We ran hybrid DFT (HSE06) on K2H3N (space group #52) and found that its computed energy band gap is 3.94 eV.
We ran r²SCAN+U on NbFeO4 (space group #109) and found that its mass density is 5.28 g/cm³ and its ΔE vs. competing phases is 32 meV per atom.
When RhBiO3 (space group #63) is calculated with hybrid DFT (HSE06), the computed lowest direct bandgap is 2.33 eV.
When Cs12Ag6Bi5AuCl36 (space group C2/m) is calculated with hybrid DFT (HSE06), the volume is 32.5 A^3/atom.